First-principles data

Within GAM, WMoGeSi3 (Cmcm) is found to have a density of states within about 0.4 eV of the Fermi energy of 0.150 states/eV per atom. Within DFT (r2SCAN), LiBa2PtO6 (Fm-3m, cubic) is found to have a density of states within about 0.4 eV of the Fermi energy of 0.710 states/eV per atom.